crystal; space group; system; theory; remark; isotropic component of the sulfur-33 hyperfine interaction [MHz]; dipolar part T of the ³³S hyperfine tensor (A∥ = A_iso + 2T) [MHz]
diamond cubic Si; Fd-3m; S on Si's site next to Sn on Si's site, charge +1, spin 1/2, about C3v symmetry, nucleus: S with 3 Si at 2.41 to 2.42 Å and 1 Sn at 2.65 Å, part of the defect, 2.41 Å from the atom with the most spin; r2SCAN on HSE06 geometries; "probably depends on the cell's size; the isotropic part lacks core polarization"; 284; 1.63
wurtzite AlN; P63mc; C on N's site next to S on N's site, charge +1, spin 1/2, about Cs symmetry, nucleus: S with 4 Al at 2.21 to 2.30 Å, part of the defect, 2.96 Å from the atom with the most spin; HSE06 hybrid DFT; the isotropic part lacks core polarization; 30.9; 7.87